Compound & Case & Functional & Remark & Core-level C 1s binding-energy shift (relative to C bonded to 3 H and C in gaseous Pt(MeCp)Me3, after adding the adsorbate-free surface's work function) [eV] \\
\hline
Ru(0001), with a quarter layer of O in hcp hollows (2×2) & C atom (in CH3; bonded to 3 H, and to Ru of the surface) of the adsorbed product of the step Pt(MeCp)Me3 → Pt(MeCp)Me2* + Me*, coverage 0.99 per nm² & RPBE ΔSCF on r²SCAN+rVV10 geometries & not checked against measurements; the product may have lower forms & -3.06 \\